Simulation summary

crystal  symmetry  functional  gap slope with pressure [meV/GPa]  computed gap slope with log volume [eV]  computed least direct gap slope with log volume [eV]  hydrostatic bulk modulus [GPa]
CsCuZrSe3  Cmcm  r²SCAN+rVV10  -20.9  0.78  0.78  37.5
orthorhombic Zn₂MgO₃  Immm, No. 71  r2SCAN  29.9  -5.49  -6.39  184